We ran transition-state theory on optB88-vdW//r2SCAN+rVV10 on the reaction PhPO3H2 → C6H6O3P* + H* (by C-H scission; PhPO3H2 = phenylphosphonic acid) on bare W(110) slab (cell footprint 1.13 nm², gas pressure set to 10 Pa) (remark: r2SCAN+rVV10 missed its lab check on sticking probabilities; assumes that the H is carried off; with estimated vibrations) and found that its lg(r_net / s⁻¹) per site, competing pathways excluded, T = 150 °C is 2.9, its lg(r_net / s⁻¹) per site, competing pathways excluded, T = 250 °C is 4.2, its lg(r_net / s⁻¹) per site, competing pathways excluded, T = 350 °C is 4.2 and its lg(r_net / s⁻¹) per site, competing pathways excluded, T = 450 °C is 4.2.

When the reaction O-H* + HfCl4 → O-HfCl3* + HCl at a full inhibitor layer of butylphosphonic acid (bound by BuPO3H2 + OH* → PC4H10O3* + H2O; 3.4 per nm²), less one molecule per cell, on amorphous SiO2 film surface with an areal OH density of 4.1/nm² (cell footprint 1.45 nm², gas pressure set to 10 Pa) is calculated with transition-state theory on r2SCAN+rVV10 (remark: not checked against measurements; one patch of a glass that a learned potential made; the slab has a lower form; with estimated vibrations), the lg(r_net / s⁻¹) per site, competing pathways excluded, T = 150 °C is -2.2, the lg(r_net / s⁻¹) per site, competing pathways excluded, T = 250 °C is 0.7 and the lg(r_net / s⁻¹) per site, competing pathways excluded, T = 350 °C is 2.7.

When the reaction [C4H9S]* + Ru(tmm)(CO)3 → [C4H9S]Ru(tmm)(CO)2* + CO (Ru(tmm)(CO)3 = tricarbonyl(trimethylenemethane)ruthenium) at a full inhibitor layer of butanethiol (bound by BuSH → C4H9S* + ½ H2; 6.1 per nm²) on bare Cu(111) slab (cell footprint 1.48 nm², gas pressure set to 10 Pa) is calculated with transition-state theory on rev-vdW-DF2//r2SCAN+rVV10 (remark: not checked against measurements; from a constrained structure, not a true saddle; the final products' energy is unknown; with estimated vibrations), the lg(r_net / s⁻¹) per site, competing pathways excluded, T = 150 °C is -89.8, the lg(r_net / s⁻¹) per site, competing pathways excluded, T = 250 °C is -72.8 and the lg(r_net / s⁻¹) per site, competing pathways excluded, T = 350 °C is -61.2.

When the reaction Mo(CO)6 → Mo(CO)5* + CO at a full inhibitor layer of butylphosphonic acid (bound by BuPO3H2 + OH* → PC4H10O3* + H2O; 5.4 per nm²) on amorphous Al2O3 film surface with an areal OH density of 7.2/nm² (cell footprint 1.11 nm², gas pressure set to 10 Pa) is calculated with transition-state theory on ωB97M-V//r2SCAN+rVV10 (remark: not checked against measurements; a structure isn't fully relaxed; from a constrained structure, not a true saddle; one patch of a glass that a learned potential made; the final products' energy is unknown; the reference layer relaxed to a lower form; the slab has a lower form; with estimated vibrations), the lg(r_net / s⁻¹) per site, competing pathways excluded, T = 150 °C is -143.3, the lg(r_net / s⁻¹) per site, competing pathways excluded, T = 250 °C is -116.0 and the lg(r_net / s⁻¹) per site, competing pathways excluded, T = 350 °C is -97.4.

We ran transition-state theory on r2SCAN+rVV10 on the reaction MoCl5 → MoCl4* + Cl* at a full inhibitor layer of benzenethiol (bound by PhSH → C6H5S* + ½ H2; 2.8 per nm²), less one molecule per cell, on TiN (100), bare (cell footprint 1.78 nm², gas pressure set to 10 Pa) (remark: not checked against measurements; an unconfirmed saddle; the inhibitors move aside, over an unknown barrier; the product can fall back, so it assumes a further step that takes 1 s; with estimated vibrations) and found that its lg(r_net / s⁻¹) per site, competing pathways excluded, T = 250 °C is -8.4, its lg(r_net / s⁻¹) per site, competing pathways excluded, T = 400 °C is -6.4 and its lg(r_net / s⁻¹) per site, competing pathways excluded, T = 550 °C is -5.1.

We ran transition-state theory on HSE06-D3(BJ)//r2SCAN+rVV10 on the reaction N-[C3H7Cl2Si]* + HfCp(NMe2)3 → N-Hf(C5H5)(NMe2)2* + [C3H7Cl2Si]NMe2 (HfCp(NMe2)3 = (cyclopentadienyl)tris(dimethylamido)hafnium) at a full inhibitor layer of trichloro(propyl)silane (bound by Si(nPr)Cl3 + H* → SiC3H7Cl2* + HCl; 2.6 per nm²), less one molecule per cell, on amorphous Si3N4 with 4.3 NH2 and 4.3 NH per nm² (1.16 nm² cell, gas at 10 Pa) (remark: not checked against measurements; from a constrained structure, not a true saddle; its edge-sharing tetrahedra may be unusually reactive; one patch of a glass that a learned potential made; the final products' energy is unknown; the slab has a lower form; with estimated vibrations) and found that its lg(r_net / s⁻¹) per site, competing pathways excluded, T = 150 °C is -45.5, its lg(r_net / s⁻¹) per site, competing pathways excluded, T = 250 °C is -38.1 and its lg(r_net / s⁻¹) per site, competing pathways excluded, T = 350 °C is -33.1.

When the reaction Hf(NEtMe)4 → HfC12H32N4(H)* (in which the surface's O-H bond parts, with what it took from the surface in brackets; Hf(NEtMe)4 = tetrakis(ethylmethylamido)hafnium) at a full inhibitor layer of acetylacetone (enol) (bound by Hacac + OH* → C5H7O2* + H2O; 3.3 per nm²), less one molecule per cell, on amorphous HfO2 with 6.7 OH per nm² (1.19 nm² cell, gas at 10 Pa) is calculated with transition-state theory on r2SCAN+rVV10 (remark: not checked against measurements; a product has no bond to the surface, and might desorb; crowded by its periodic images; one patch of a glass that a learned potential made; the product can fall back, so it assumes a further step that takes 1 s; with estimated vibrations), the lg(r_net / s⁻¹) per site, competing pathways excluded, T = 150 °C is -21.5, the lg(r_net / s⁻¹) per site, competing pathways excluded, T = 250 °C is -21.3 and the lg(r_net / s⁻¹) per site, competing pathways excluded, T = 350 °C is -21.1.

We ran transition-state theory on optB88-vdW//r2SCAN+rVV10 on the reaction [C5H7O2]* + CoCp(CO)2 → [C5H7O2]Co(C5H5)(CO)* + CO (CoCp(CO)2 = dicarbonyl(cyclopentadienyl)cobalt) at a full inhibitor layer of acetylacetone (enol) (bound by Hacac → C5H7O2* + ½ H2; 2.5 per nm²) on bare Ru(0001) slab (cell footprint 1.57 nm², gas pressure set to 10 Pa) (remark: not checked against measurements; no saddle was found; the products lie above the transition state; with estimated vibrations) and found that its lg(r_net / s⁻¹) per site, competing pathways excluded, T = 150 °C is -16.3, its lg(r_net / s⁻¹) per site, competing pathways excluded, T = 250 °C is -13.5 and its lg(r_net / s⁻¹) per site, competing pathways excluded, T = 350 °C is -11.5.

When the reaction MoCl5 → MoCl4* + Cl* at a full inhibitor layer of (dimethylamino)trimethylsilane (bound by SiMe3(NMe2) + H* → SiC3H9* + C2H7N; 3.0 per nm²) on hydroxylated monoclinic ZrO2(-111) facet bearing 4.5 bridging OH groups per square nanometer (cell footprint 1.33 nm², gas pressure set to 10 Pa) is calculated with transition-state theory on rev-vdW-DF2//r2SCAN+rVV10 (remark: not checked against measurements; from a constrained structure, not a true saddle; in the adsorbed product the ligand only bridges to the surface; the product can fall back, so it assumes a further step that takes 1 s; the top may be a constrained point on the way into the layer; with estimated vibrations), the lg(r_net / s⁻¹) per site, competing pathways excluded, T = 250 °C is -16.7, the lg(r_net / s⁻¹) per site, competing pathways excluded, T = 400 °C is -16.1 and the lg(r_net / s⁻¹) per site, competing pathways excluded, T = 550 °C is -15.7.

When the reaction Ru(dmbd)(CO)3 → Ru(dmbd)(CO)2* + CO* (Ru(dmbd)(CO)3 = tricarbonyl(2,3-dimethylbutadiene)ruthenium) on bare Pt(111) slab (cell footprint 1.07 nm², gas pressure set to 10 Pa) is calculated with transition-state theory on optB88-vdW//r2SCAN+rVV10 (remark: r2SCAN+rVV10 missed its lab check on sticking probabilities; its electronic state is in doubt; the adsorbed molecule has a nearly broken bond), the lg(r_net / s⁻¹) per site, competing pathways excluded, T = 150 °C is 4.2, the lg(r_net / s⁻¹) per site, competing pathways excluded, T = 250 °C is 4.1, the lg(r_net / s⁻¹) per site, competing pathways excluded, T = 350 °C is 4.1 and the lg(r_net / s⁻¹) per site, competing pathways excluded, T = 450 °C is 4.1.

We ran transition-state theory on r2SCAN+rVV10 on the reaction HfI4 → HfI3* + I* on bare Mo(110) slab (cell footprint 1.12 nm², gas pressure set to 10 Pa) (remark: this method missed its lab check on sticking probabilities; no saddle was found; the path is probably at a poor site; the product can fall back, so it assumes a further step that takes 1 s) and found that its lg(r_net / s⁻¹) per site, competing pathways excluded, T = 150 °C is -4.0, its lg(r_net / s⁻¹) per site, competing pathways excluded, T = 250 °C is -3.3, its lg(r_net / s⁻¹) per site, competing pathways excluded, T = 350 °C is -2.7 and its lg(r_net / s⁻¹) per site, competing pathways excluded, T = 450 °C is -2.4.

When the reaction C6H6N* + H2 → aniline + H* at a full inhibitor layer of aniline (bound by aniline + OH* → C6H6N* + H2O; 3.6 per nm²) on Co native oxide surface model: wurtzite CoO(0001), 5.7 OH/nm², all bridging (cell footprint 1.40 nm², gas pressure set to 10 Pa) is calculated with transition-state theory on rev-vdW-DF2//r2SCAN+rVV10 (remark: r2SCAN+rVV10 missed its lab check on layers' densities and losses; includes a rearrangement of the surface; the reference surface relaxed to a lower form; the surface rearranged as it relaxed; this method nearly closes the oxide's gap), the lg(r_net / s⁻¹) per site, competing pathways excluded, T = 150 °C is -2.3, the lg(r_net / s⁻¹) per site, competing pathways excluded, T = 250 °C is -1.3, the lg(r_net / s⁻¹) per site, competing pathways excluded, T = 350 °C is -0.7 and the lg(r_net / s⁻¹) per site, competing pathways excluded, T = 450 °C is -0.2.